First-principles data

Calculations on Al5N4P [Imm2, #44] with r2SCAN meta-GGA yield an electronic DOS in a window of about ±0.2 eV centered on the Fermi energy of 0.039 states/eV per atom.

With HSE06 hybrid DFT, we obtain for AuGa3La [I4mm, #107] (lattice parameters set to LaNiGa3 values) an electronic DOS in a window of about ±0.2 eV centered on the Fermi energy of 0.212 states/eV per atom.

Calculations on β-gold monoselenide (+1% strain applied along the [001] axis) with r2SCAN+D3(BJ) yield an electronic DOS in a window of about ±0.2 eV centered on the Fermi energy of 0.052 states/eV per atom.

With HSE06 hybrid DFT, we obtain for CoNiPt [Imm2, #44] an electronic DOS in a window of about ±0.2 eV centered on the Fermi energy of 0.348 states/eV per atom, a spin polarization ratio near the Fermi energy of -32.32 % and a largest on-site spin moment of 2.359 μB.

Calculations on Hf4Mn [I4/m, #87] (lattice parameters set to Ta4Mn values) with r2SCAN+rVV10 yield an electronic DOS in a window of about ±0.2 eV centered on the Fermi energy of 0.831 states/eV per atom.

Calculations on molybdenum mononitride (MoN) [P63/mmc, #194] (+2.4% biaxial strain in (10-10), no Poisson relaxation) with DFT (PBEsol) yield an electronic DOS in a window of about ±0.2 eV centered on the Fermi energy of 0.410 states/eV per atom, a strain energy per atom of 31.84 meV atom⁻¹ and an average in-plane stress (σxx + σyy)/2 (tensile > 0) of 20.38 GPa.

Calculations on AgNiTi2 [P4mm, #99] with HSE06 hybrid DFT yield an electronic DOS in a window of about ±0.2 eV centered on the Fermi energy of 0.458 states/eV per atom and an average Fermi velocity of 4.556 10⁵ m/s.

Calculations on Si3CGe2 [I-4m2] (-3.6% uniaxial strain along [110]) with DFT (PBEsol) yield an electronic DOS in a window of about ±0.2 eV centered on the Fermi energy of 0.123 states/eV per atom, a strain energy per atom of 8.315 meV atom⁻¹ and an axial stress under uniaxial loading (tensile positive) of -4.045 GPa.